DFT results

Crystal	Case	Method	Result
aluminum nitride	Ca on the Al site neighboring Zn on the Al site (Ca_Al–Zn_Al), charge 0, spin 1, about C1 symmetry, nucleus: Al with 4 N at 1.86 to 1.90 Å, 1.9 Å from the atom with the most spin, the higher in isotropic coupling's size of 2 such	HSE06	²⁷Al nuclear quadrupole coupling constant (NQCC) 6.10 MHz; η 0.71; N↑ − N↓ in the atom's Voronoi cell -0.004 electrons; net s-electron spin within the atom's projector augmented-wave sphere -0.003 electrons; spin-up minus spin-down p occupation in the atom's PAW sphere -0.006 electrons; d contribution to the site's PAW-sphere spin magnetisation 0.003 electrons
corundum (aluminium oxide)	Ga on the Al site neighboring an Al vacancy (Ga_Al–V_Al), charge -1, spin 1, about C1 symmetry, nucleus: Al with 6 O at 1.89 to 1.94 Å, part of the defect, 3.74 Å from the atom with the most spin	PBEsol on HSE06 geometries	²⁷Al nuclear quadrupole coupling constant (NQCC) 3.75 MHz; N↑ − N↓ in the atom's Voronoi cell 0.000 electrons